## pentatitanium trisilicide [P6₃/mcm, no. 193], single additional Ta atom, occupying a Ti site after displacing its Ti atom
r²SCAN results
magnetic moment of Ta: 0 μB
relaxation volume: 13.6 Å³
shortest Ta-Si distance: 2.59 Å
shortest Ta-Ti distance: 3.11 Å